Ta-Ni compound Ta₇Ni [Pm-3, #200] | r²SCAN | Poisson's ratio ν_H in the Hill approximation 0.326 | speed of sound (longitudinal, polycrystalline) 4.451 km/s | aggregate shear-wave velocity V_S 2.264 km/s | θ_D from the mean sound velocity 291.3 K
cesium uranium oxide Cs₂UO₄ [Cmmm, #65] | r²SCAN+D4 (remark: doubtful) | CBM effective mass 6.44 m_e
HgCd₃S₂Te₂ [Pm, #6] | HSE | cell volume per atom 30.3 Å^3/atom
PNi₂GaO₆ [R3, #146] | vdW-DF-cx+U | theoretical direct band gap 2.872 eV